Calculated properties

r2SCAN meta-GGA run on Cu6AlSi in Pmm2, (201) surface finished: E_surf = 1.37 J/m²
r2SCAN meta-GGA run on Ti₃Be₄C₅ in R-3m, (0001) facet finished: E_surf = 1.87 J/m²
r2SCAN meta-GGA run on CaTiAu₂Sn₂ in I-42d, (101) facet finished: E_surf = 1.13 J/m²
r2SCAN meta-GGA run on YSbO₄ in C2/c, (010) facet finished: E_surf = 0.96 J/m²
GGA-PBEsol run on Ca₅Sm₂Rh in C2/m, (60-1) facet finished: E_surf = 0.56 J/m²
r²SCAN+rVV10 run on Ag₂Te₁₇ in C2, (11-1) facet finished: E_surf = 0.29 J/m²
r2SCAN meta-GGA run on Tl3InSb2Te2Se4 in P-3m1, (0001) surface (remark: may be polar) finished: E_surf = 0.43 J/m²
r2SCAN meta-GGA run on Y₅Si₃N₉ in Cmce, (111) facet (remark: perhaps lowered by a distortion) finished: E_surf = 1.98 J/m²